{"compound": "Sr3Mg4Au4", "space_group": "Immm", "method": "TASK", "near-Fermi-level density of states (DOS, window half-width ≈ 0.4 eV) [states/eV per atom]": 0.420}
{"compound": "tetragonal Zr2Pd9Al", "space_group": "P4/mmm", "method": "HSE03", "near-Fermi-level density of states (DOS, window half-width ≈ 0.4 eV) [states/eV per atom]": 0.188}
{"compound": "cubic Mn2IrAl", "space_group": "F-43m", "method": "DFT (r2SCAN)", "near-Fermi-level density of states (DOS, window half-width ≈ 0.4 eV) [states/eV per atom]": 0.309, "maximum local spin moment [μ_B]": 4.010}
{"compound": "tetragonal Fe4TiSi3", "space_group": "P4/mmm", "system": "point defect N(Si) (site 3 of 3), 1 in 12", "method": "DFT (PBEsol)", "near-Fermi-level density of states (DOS, window half-width ≈ 0.4 eV) [states/eV per atom]": 0.380}
{"compound": "CuMnZrS4", "space_group": "Imma", "system": "neutral Cu-on-Zr antisite, 28-atom cell", "method": "GAM", "near-Fermi-level density of states (DOS, window half-width ≈ 0.4 eV) [states/eV per atom]": 0.414, "spin polarization near the Fermi level [%]": 63.76, "total magnetization of the cell [μ_B]": 13.03, "maximum local spin moment [μ_B]": 3.931}
{"compound": "cubic HfRhNi4", "space_group": "F-43m", "system": "point defect Au(Rh), 1 in 4", "method": "mBEEF", "near-Fermi-level density of states (DOS, window half-width ≈ 0.4 eV) [states/eV per atom]": 0.954}
{"compound": "TaGe", "space_group": "P213", "system": "Sn substituting for Ge, 1 in 16", "method": "DFT (LDA)", "near-Fermi-level density of states (DOS, window half-width ≈ 0.4 eV) [states/eV per atom]": 0.398}
{"compound": "hexagonal TiS", "space_group": "P-6m2", "method": "hybrid DFT (HSE06)", "near-Fermi-level density of states (DOS, window half-width ≈ 0.4 eV) [states/eV per atom]": 0.131}
{"compound": "orthorhombic Ag2In", "space_group": "Pnma", "system": "neutral point defect C(i), 24-atom cell", "method": "HSE12s", "near-Fermi-level density of states (DOS, window half-width ≈ 0.4 eV) [states/eV per atom]": 0.237}
{"compound": "LaYP2", "space_group": "R-3m", "method": "rSCAN", "near-Fermi-level density of states (DOS, window half-width ≈ 0.4 eV) [states/eV per atom]": 0.092}
{"compound": "Hf2Cr3Si", "space_group": "P63/mmc", "system": "Y substituting for Hf, 25% Y", "method": "DFT (r2SCAN)", "near-Fermi-level density of states (DOS, window half-width ≈ 0.4 eV) [states/eV per atom]": 0.966}
{"compound": "trigonal Nb3Mo3CN5", "space_group": "P3m1", "system": "neutral point defect V(Nb) (site 3 of 3), 48-atom cell", "method": "hybrid DFT (HSE06)", "near-Fermi-level density of states (DOS, window half-width ≈ 0.4 eV) [states/eV per atom]": 0.332}
{"compound": "hexagonal Hf4SnC2Se", "space_group": "P-6m2", "system": "point defect Cl(Se), 1 in 4", "method": "r²SCAN+SOC", "near-Fermi-level density of states (DOS, window half-width ≈ 0.4 eV) [states/eV per atom]": 0.289}
{"compound": "CsCl-type TiRu", "method": "HSE12s", "near-Fermi-level density of states (DOS, window half-width ≈ 0.4 eV) [states/eV per atom]": 0.159}
{"compound": "SrGa6", "space_group": "P4/mmm", "system": "Hg substituting for Ga (3-fold site), 1 in 24", "method": "r²SCAN+SOC", "near-Fermi-level density of states (DOS, window half-width ≈ 0.4 eV) [states/eV per atom]": 0.273}
{"compound": "Ba2Ir3O8", "space_group": "C2/m", "method": "DFT (r2SCAN)", "near-Fermi-level density of states (DOS, window half-width ≈ 0.4 eV) [states/eV per atom]": 0.438}
{"compound": "Au5Ag2", "space_group": "P-1", "system": "neutral Ag vacancy, 28-atom cell", "method": "GAM", "near-Fermi-level density of states (DOS, window half-width ≈ 0.4 eV) [states/eV per atom]": 0.266}
{"compound": "hexagonal Ta3InB2", "space_group": "P63/mmc", "method": "DFT (LDA)", "near-Fermi-level density of states (DOS, window half-width ≈ 0.4 eV) [states/eV per atom]": 0.299}
{"compound": "hexagonal Mg2RhAl3", "space_group": "P63/mmc", "system": "neutral point defect V(Mg), 36-atom cell", "method": "DFT (PBEsol)", "near-Fermi-level density of states (DOS, window half-width ≈ 0.4 eV) [states/eV per atom]": 0.419}
{"compound": "trigonal Hf10Ga6C", "space_group": "P-31m", "system": "neutral point defect V(Hf) (site 3 of 3), 34-atom cell", "method": "DFT (r2SCAN)", "near-Fermi-level density of states (DOS, window half-width ≈ 0.4 eV) [states/eV per atom]": 0.643}
{"compound": "monoclinic Y6Si2PTe3", "space_group": "C2/m", "system": "neutral point defect V(Te) (site 2 of 2), 36-atom cell", "method": "DFT (PBEsol)", "near-Fermi-level density of states (DOS, window half-width ≈ 0.4 eV) [states/eV per atom]": 0.329}
{"compound": "monoclinic Ta3Nb8", "space_group": "C2/m", "system": "neutral point defect V(Nb) (next to 7 Nb and 1 Ta), 33-atom cell", "method": "r²SCAN+SOC", "near-Fermi-level density of states (DOS, window half-width ≈ 0.4 eV) [states/eV per atom]": 1.293}
{"compound": "Pt5Se8Te2", "space_group": "P3m1", "system": "Cl substituting for Se (site 2 of 8), 1 in 32", "method": "OFR2", "near-Fermi-level density of states (DOS, window half-width ≈ 0.4 eV) [states/eV per atom]": 0.337}
{"compound": "4Hb-TaS2", "space_group": "P63/mmc", "method": "MS-PBEl", "near-Fermi-level density of states (DOS, window half-width ≈ 0.4 eV) [states/eV per atom]": 0.504}